DFT results

| crystal | symmetry | system | functional | result |
|---|---|---|---|---|
| Co2PtNiSi4 | #6 | +2.4% uniaxial strain along [010] | r2SCAN | maximum first-shell Ni–neighbour separation r_max 2.834 Å; mean ε_trans -0.751 % |
| NiPt3Si4 | #6 | +2.4% biaxial strain in the (001) plane | PBE | maximum first-shell Ni–neighbour separation r_max 2.891 Å; out-of-plane strain ε⊥ for the (001) orientation -2.290 % |
| CoNi2Cu | P2/m | -2.4% biaxial strain in the (010) plane | PBEsol | maximum first-shell Ni–neighbour separation r_max 2.489 Å |
| CoNiSi2 | Pmc21 | at 3 GPa | PBE | maximum first-shell Ni–neighbour separation r_max 2.724 Å; ΔV/V0 -1.642 % |
| Na2NiO2 | Immm | +1% uniaxial strain along [100] | PBEsol | maximum first-shell Ni–neighbour separation r_max 1.880 Å; mean ε_trans -0.183 % |
| PdNi3Si4 | Pm | +2.4% uniaxial strain along [001] | r2SCAN | maximum first-shell Ni–neighbour separation r_max 2.814 Å; mean ε_trans -0.780 % |
| Co2Ni3Si10 | #71 | +2% biaxial strain in the (001) plane | PBEsol | maximum first-shell Ni–neighbour separation r_max 2.364 Å; out-of-plane strain ε⊥ for the (001) orientation -1.447 % |
| PtNiGeSi | #31 | +3% uniaxial strain along [010] | PBE | maximum first-shell Ni–neighbour separation r_max 3.181 Å; mean ε_trans -1.162 % |
| IrPdNi2Si4 | Pm | -1% biaxial strain in the (010) plane | PBEsol | maximum first-shell Ni–neighbour separation r_max 2.830 Å; out-of-plane strain ε⊥ for the (010) orientation 1.374 % |
| NiCu5 | #12 | -0.75% biaxial strain in the (001) plane | PBEsol | maximum first-shell Ni–neighbour separation r_max 2.519 Å; out-of-plane strain ε⊥ for the (001) orientation 0.539 % |
| MnCoNi2 | #47 | -0.8% uniaxial strain along [100] | PBEsol | maximum first-shell Ni–neighbour separation r_max 2.522 Å; mean ε_trans 0.194 % |
| Co3Ni2Si10 | #71 | -1.2% uniaxial strain along [100] | PBE | maximum first-shell Ni–neighbour separation r_max 2.378 Å; mean ε_trans 0.357 % |
| Pt2NiCu3 | #8 | -3% biaxial strain in the (001) plane | PBEsol | maximum first-shell Ni–neighbour separation r_max 3.016 Å; out-of-plane strain ε⊥ for the (001) orientation 2.585 % |
| δ-Ni5Ga3 | - | +2% uniaxial strain along [001] | PBEsol | maximum first-shell Ni–neighbour separation r_max 2.650 Å; mean ε_trans -0.699 % |
| MnFe2Ni3 | #47 | -1.2% biaxial strain in the (100) plane | PBEsol | maximum first-shell Ni–neighbour separation r_max 2.470 Å; out-of-plane strain ε⊥ for the (100) orientation 0.545 % |
| FePtPdNi | #65 | -0.75% biaxial strain in the (001) plane | PBE | maximum first-shell Ni–neighbour separation r_max 2.793 Å; out-of-plane strain ε⊥ for the (001) orientation 0.666 % |
| LaNiGa2 | #65 | +1.5% biaxial strain in the (001) plane | LDA | maximum first-shell Ni–neighbour separation r_max 2.514 Å; out-of-plane strain ε⊥ for the (001) orientation -1.208 % |
| HfTi2Ni3Sn3 | #44 | +0.8% uniaxial strain along [001] | PBE | maximum first-shell Ni–neighbour separation r_max 2.663 Å; mean ε_trans -0.197 % |
| TiNiGe | #62 | at 3 GPa | PBEsol | maximum first-shell Ni–neighbour separation r_max 2.938 Å; ΔV/V0 -1.586 % |
| Ni2GeSi | P21/m | +1% biaxial strain in the (001) plane | PBEsol | maximum first-shell Ni–neighbour separation r_max 2.792 Å; out-of-plane strain ε⊥ for the (001) orientation -0.971 % |
| CoPdNi2 | #25 | -2.4% biaxial strain in the (010) plane | PBEsol | maximum first-shell Ni–neighbour separation r_max 2.564 Å; out-of-plane strain ε⊥ for the (010) orientation 1.913 % |
| CoNiB | Ima2 | - | PBE | maximum first-shell Ni–neighbour separation r_max 2.685 Å |
| Ni3Sn2Sb2 | #12 | +1.5% uniaxial strain along [001] | LDA | maximum first-shell Ni–neighbour separation r_max 2.822 Å; mean ε_trans -0.497 % |
| NaNiSe2 | #15 | +1% biaxial strain in the (001) plane | PBEsol | maximum first-shell Ni–neighbour separation r_max 2.321 Å; out-of-plane strain ε⊥ for the (001) orientation -0.900 % |
| BaNi2As2 | C2/m | -1.6% biaxial strain in the (001) plane | PBEsol | maximum first-shell Ni–neighbour separation r_max 2.382 Å; out-of-plane strain ε⊥ for the (001) orientation 1.214 % |
| PdNiSi2 | #26 | +3% biaxial strain in the (100) plane | PBEsol | maximum first-shell Ni–neighbour separation r_max 2.421 Å; out-of-plane strain ε⊥ for the (100) orientation -5.142 % |
| PtNi3Si4 | #6 | -0.5% biaxial strain in the (100) plane | PBE | maximum first-shell Ni–neighbour separation r_max 2.779 Å; out-of-plane strain ε⊥ for the (100) orientation 0.408 % |
| PtNiSi2 | Pmn21 | -3% uniaxial strain along [010] | PBE | maximum first-shell Ni–neighbour separation r_max 2.868 Å; mean ε_trans 1.060 % |
| Ni3Cu3Sn2 | #38 | - | PBE | maximum first-shell Ni–neighbour separation r_max 2.841 Å |
| MnFe2Pt2Ni7 | #47 | -1% uniaxial strain along [001] | PBE | maximum first-shell Ni–neighbour separation r_max 2.642 Å; mean ε_trans 0.380 % |
| CoNi3Si8 | #65 | +0.8% uniaxial strain along [010] | PBEsol | maximum first-shell Ni–neighbour separation r_max 2.339 Å; mean ε_trans -0.299 % |
| VPtNi | #47 | +1.5% biaxial strain in the (001) plane | PBEsol | maximum first-shell Ni–neighbour separation r_max 2.725 Å; out-of-plane strain ε⊥ for the (001) orientation -1.037 % |